First-principles data

Crystal & Symmetry & Case & Method & Remark & Maximum zone-center phonon frequency (no LO-TO splitting) [cm⁻¹] \\
\hline
Cu2InGaSe3S & P1 & - & SevenNet-0 (machine-learned potential) & without LO-TO splitting & 279 \\
Zr3Pt3Ge2C & I-4m2 & - & GGA-PBEsol & without LO-TO splitting & 258 \\
FeMn$_{3}$B$_{2}$ & Fmm2 & +2% biaxial strain parallel to (001) & PET-OMat-S (machine-learned potential) & without LO-TO splitting & 587 \\
Sc$_{2}$RuAgC & P4/mmm & - & SevenNet-0 (machine-learned potential) & without LO-TO splitting & 691 \\